Calculations on SrNbNiAs2 (I-4m2) with PET-OMat-S (machine-learned potential) (remark: without LO-TO splitting) yield a highest optical phonon frequency at Γ of 269 cm-1.

Calculations on AlB2As3 (I-4m2) (P = 5 GPa) with GGA-PBEsol (remark: without LO-TO splitting) yield a highest optical phonon frequency at Γ of 676 cm-1.

Calculations on CuSnO3 (Pnma) with SevenNet-l3i5 (machine-learned potential) (remark: without LO-TO splitting) yield a highest optical phonon frequency at Γ of 614 cm-1.

Calculations on InSnSb2 (Cmmm) (fixed AuSnSb2 cell) with r²SCAN (remark: without LO-TO splitting) yield a highest optical phonon frequency at Γ of 153 cm-1.